DFT results

compound & space group & case & functional & remark & result \\
\hline
Cd1 O6 Zn5 & Cm & - & GGA-PBE & - & unit cell dimension a 12.25 angstrom; b lattice parameter 3.325 angstrom; c-axis length 7.922 angstrom; ρ 5.694 g/cm³; average nearest-neighbor distance 2.010 angstrom; angle β between the conventional lattice vectors a and c 104.7 degrees \\
Pt2 Si1 Sn1 & Pmn2$_{1}$ & -2% biaxial strain parallel to (001) & PET-OMAD-S (machine-learned potential) & - & energy relative to the unstrained structure 9.347 meV atom⁻¹; ⟨σ$_{∥}$⟩ (tension positive) -4.581 GPa \\
Cd6 S1 Se2 Te3 & P3m1 & - & DFT-LDA & doubtful: it includes the strain energy of another functional's geometry & ΔE$_{f}$ -0.42 eV per atom \\
Co4 K1 Na1 Se4 & C2/m & +1.5% biaxial strain parallel to (001) & SevenNet-l3i5 (machine-learned potential) & - & volume per atom 19.6 Å³ per atom \\
PbSn3O4 & Cm & at 2 GPa & DFT-LDA & - & hole conductivity effective mass (directional harmonic mean) 0.930 m₀ \\
Li2 Nb1 O6 Ta1 & C2 & +2% biaxial strain parallel to (100) & r²SCAN & - & energy relative to the unstrained structure 3.577 meV atom⁻¹; ⟨σ$_{∥}$⟩ (tension positive) 2.826 GPa \\
Au1 Ga1 Te2 & P$\bar{3}$m1 & - & optB88-vdW & - & DOS near E$_{F}$ (about ±0.2 eV) 0.529 states/eV per atom; mean carrier speed at the Fermi energy 6.487 10⁵ m/s \\
TiWAs2 & Imm2 & -0.5% biaxial strain in the (010) plane & optB88-vdW & - & energy relative to the unstrained structure 0.553 meV atom⁻¹; ⟨σ$_{∥}$⟩ (tension positive) -1.115 GPa \\
Cs2VFeF8 & P2/c & - & PBE+U & - & volume per atom 17.5 Å³ per atom \\
Al1 Ga4 N6 Sc1 & Cm & ε_[001] = -1.2%, uniaxial & r²SCAN & - & electron effective mass 0.23 m₀ \\
beryllium sulfide & F$\bar{4}$3m & same cell size and shape as BeSe & PET-MAD-S 1.6 (machine-learned potential) & without LO-TO splitting & maximum zone-center phonon frequency (no LO-TO splitting) 438 cm⁻¹ \\
RbTl2Bi & Fm-3m & - & PW91 & - & DOS near E$_{F}$ (about ±0.2 eV) 0.181 states/eV per atom; mean carrier speed at the Fermi energy 5.644 10⁵ m/s \\